Computed values

Task: estimate the r²SCAN+rVV10 result for O5 Si1 W1 (C2/c).
Answer: density 5.66 g/cm³, energy above competing phases 59 meV/atom and cohesive energy 6.51 eV/atom

Task: estimate the vdW-DF-cx result for BiSeS (Cmc21).
Answer: density 6.84 g/cm³

Q: What does r2SCAN meta-GGA give for As1 Te1 Ti2 (P-6m2)?
A: The density is 6.16 g/cm³, the energy above competing phases is 112 meV/atom, the cohesive energy is 4.48 eV/atom and the states at Fermi level is 0.85 per eV per atom.

Q: What does r2SCAN meta-GGA give for N31 Zr24 (Pm)?
A: The density is 6.32 g/cm³, the energy above competing phases is 37 meV/atom, the cohesive energy is 6.97 eV/atom and the states at Fermi level is 0.09 per eV per atom.

Q: What does r2SCAN meta-GGA give for LaSi (Cmcm)?
A: The density is 5.35 g/cm³, the energy above competing phases is -32 meV/atom, the cohesive energy is 5.11 eV/atom and the states at Fermi level is 0.46 per eV per atom.
As measured, LaSi (orthorhombic, Pnma) has a density of 5.386 g/cm³ (X-ray density).

Q: What does r2SCAN meta-GGA give for GeO2 (C2/m)?
A: The density is 5.25 g/cm³, the energy above competing phases is 75 meV/atom and the cohesive energy is 4.93 eV/atom.
In the lab, GeO2 (phase not stated) shows a cohesive energy of 5.01 eV per atom (heats of formation). In the lab, GeO2 (α, tetragonal, P42/mnm) shows a density of 6.239 g/cm³ (293 K).

Q: What does r2SCAN meta-GGA give for Y4Pt2N (P4/mmm)?
A: The density is 8.72 g/cm³, the energy above competing phases is 175 meV/atom, the cohesive energy is 5.86 eV/atom and the states at Fermi level is 0.65 per eV per atom.

Q: What does r2SCAN meta-GGA give for Ir3 Mn2 Ru1 (P4/mmm)?
A: The density is 15.89 g/cm³, the energy above competing phases is 20 meV/atom, the cohesive energy is 5.98 eV/atom and the states at Fermi level is 0.59 per eV per atom.

Q: What does r²SCANh give for Ge51 Pb1 (R3)?
A: The density is 5.46 g/cm³ and the energy above competing phases is 16 meV/atom.

Q: What does r²SCAN+rVV10 give for Rb6CuZnNb3Te12 (P-1)?
A: The density is 4.63 g/cm³, the energy above competing phases is 37 meV/atom and the cohesive energy is 3.45 eV/atom.

Task: estimate the r²SCAN+U result for CsLiNi6Sb2O12 (C2/m).
Answer: density 5.38 g/cm³ and energy above competing phases 26 meV/atom

Q: What does r2SCAN meta-GGA give for As2 Pb1 W9 (P4/mmm)?
A: The density is 16.21 g/cm³, the cohesive energy is 6.64 eV/atom and the states at Fermi level is 0.432 per eV per atom.

Q: What does r2SCAN meta-GGA give for As1 Pt2 Te3 (C2/m)?
A: The density is 9.64 g/cm³, the energy above competing phases is 88 meV/atom, the cohesive energy is 3.89 eV/atom and the states at Fermi level is 0.27 per eV per atom.

Task: estimate the r2SCAN meta-GGA result for PaCo2Sn (Fm-3m).
Answer: density 11.14 g/cm³, energy above competing phases 75 meV/atom, cohesive energy 4.99 eV/atom and states at Fermi level 0.47 per eV per atom

Q: What does r²SCAN+rVV10 give for In4Se5S (Imm2)?
A: The density is 5.54 g/cm³, the energy above competing phases is 13 meV/atom and the cohesive energy is 3.39 eV/atom.

Q: What does r²SCAN+rVV10 give for Bi1 In1 Nb4 (I4mm)?
A: The density is 8.96 g/cm³, the cohesive energy is 5.37 eV/atom and the states at Fermi level is 0.872 per eV per atom.